Simulation summary

| crystal | case | functional | remark | isotropic C1̄3 hyperfine coupling of the atom with the most spin at charge state 0 [MHz] |
|---|---|---|---|---|
| dangling bond of Si3≡C• type near the SiO₂ interface with both polar faces of 4H-SiC (model 3) | 0.9 Å inside 4H-SiC from interface 2, SiO₂/4H-SiC on the (0001̄) C face | HSE | one site in one model; this method missed its lab check | 98.2 |